Computed values

DFT (PBE) run on Cs [Im-3m] finished: density of electronic states g(E) within roughly 0.2 eV on either side of the Fermi level = 1.280 states/eV per atom, mean Fermi velocity ⟨vF⟩ = 5.447 10⁵ m/s, Voigt–Reuss–Hill shear modulus = 0.62 GPa, E_VRH = 1.70 GPa, elastic modulus C11 = 2.19 GPa, elastic modulus C12 = 1.87 GPa [measured: shear modulus = 0.65 GPa (bcc), Young's modulus = 1.7 GPa, C11 = 2.47 GPa (bcc, single crystal, 78 K), C12 = 2.06 GPa (cubic, single crystal, 78 K)]